DFT results

crystal	system	theory	remark	energy of molecular adsorption, with negative values meaning bound [eV]
W(110), with half a layer of O in threefold hollows (2×1)	MoO2Cl2 adsorbed on a full inhibitor layer of (dimethylamino)trimethylsilane (bound by SiMe3(NMe2) → SiC3H9* + C2H6N*; 1.2 per nm²), less one molecule per cell,, 1.70 nm² cell	r2SCAN+rVV10	not checked against measurements	-2.38
clean (100) surface of TiN	bis(acetylacetonato)dioxomolybdenum adsorbed on a full inhibitor layer of aniline (bound by aniline → C6H6N* + ½ H2; 4.5 per nm²), less one molecule per cell,, simulation cell cross-section 1.78 nm²	rev-vdW-DF2//r2SCAN+rVV10	not checked against measurements; it binds more strongly between the inhibitors; its electronic state is in doubt	-0.76
amorphous SiO$_{2}$ surface bearing 4.1 OH groups per nm²	(1,3-cyclohexadiene)(methylcyclopentadienyl)iridium adsorbed, simulation cell cross-section 1.45 nm²	optB88-vdW//r2SCAN+rVV10	not checked against measurements; one patch of a glass that a learned potential made; the slab has a lower form	-1.30
(0001) face of beta-Si$_{3}$N$_{4}$ carrying 6.0 silicon-hydrogen bonds and 6.0 NH groups per square nanometre	MoCl5 adsorbed, simulation cell cross-section 1.50 nm²	HSE06-D3(BJ)//r2SCAN+rVV10	not checked against measurements; includes a rearrangement of the surface; the adsorbed molecule has a nearly broken bond	-1.83
amorphous HfO$_{2}$ surface bearing 6.7 OH groups per nm²	(cyclopentadienyl)indium adsorbed on a full inhibitor layer of (dimethylamino)trimethylsilane (bound by SiMe3(NMe2) + H* → SiC3H9* + C2H7N; 2.5 per nm²), simulation cell cross-section 1.19 nm²	r2SCAN+rVV10	not checked against measurements; one patch of a glass that a learned potential made	-0.67
clean (0001) facet of Ru	H2 adsorbed on a full inhibitor layer of 2,2,6,6-tetramethyl-3,5-heptanedione (enol) (bound by Hthd → C11H19O2* + ½ H2; 1.9 per nm²), simulation cell cross-section 1.57 nm²	r2SCAN+rVV10	this method missed its lab check on layers' densities and losses	-0.64
hydroxylated monoclinic ZrO2(-111), with 4.5 bridging OH per nm², carrying the product of O-H* + MoOF4 → O-MoOF3* + HF	H2 adsorbed, 1.33 nm² cell	optB88-vdW//r2SCAN+rVV10	not checked against measurements; includes a rearrangement of the surface	-0.11
clean (110) facet of Cu	MoO2Cl2 adsorbed, simulation cell cross-section 1.08 nm²	rev-vdW-DF2//r2SCAN+rVV10	this method missed its lab check on desorption; a structure isn't fully relaxed	-2.04
amorphous WO3 with 4.1 OH per nm² (a model of tungsten's native oxide), carrying the product of O-H* + Ru(dmbd)(CO)3 → O-Ru(CO)3(dmbd·H)*	H2 adsorbed, simulation cell cross-section 1.46 nm²	rev-vdW-DF2//r2SCAN+rVV10	not checked against measurements; one patch of a glass that a learned potential made	-0.12
clean (110) facet of Mo	Mo(CO)6 adsorbed on a full inhibitor layer of iodoethane (bound by EtI → C2H5* + I*; 2.6 per nm²), simulation cell cross-section 1.54 nm²	optB88-vdW//r2SCAN+rVV10	not checked against measurements; it binds more strongly between the inhibitors; the inhibitors move aside, over an unknown barrier	-0.64
model Ru native oxide: disordered RuO$_{2}$ overlayer on Ru(0001), 3.8 OH per nm²	dimethylbis(methylcyclopentadienyl)hafnium adsorbed, simulation cell cross-section 1.57 nm²	r2SCAN+rVV10	not checked against measurements; one patch of a glass that a learned potential made	-1.51
hydroxylated wurtzite ZnO(0001), with 5.6 bridging OH per nm²	tetrakis(dimethylamido)hafnium adsorbed on a full inhibitor layer of butanethiol (bound by BuSH + OH* → C4H9S* + H2O; 5.5 per nm²), less one molecule per cell,, 1.44 nm² cell	optB88-vdW//r2SCAN+rVV10	not checked against measurements; the polar slab has an unscreened field	-0.80
pristine amorphous Al$_{2}$O$_{3}$	(1-ethyl-1,4-cyclohexadiene)(ethylbenzene)ruthenium adsorbed, simulation cell cross-section 1.11 nm²	HSE06-D3(BJ)//r2SCAN+rVV10	not checked against measurements; crowded by its periodic images; includes a rearrangement of the surface; one patch of a glass that a learned potential made	-1.98
Si(100)-(2×1):H with one H per dimer atom	bis(acetylacetonato)dioxomolybdenum adsorbed, simulation cell cross-section 2.36 nm²	rev-vdW-DF2//r2SCAN+rVV10	not checked against measurements	-0.76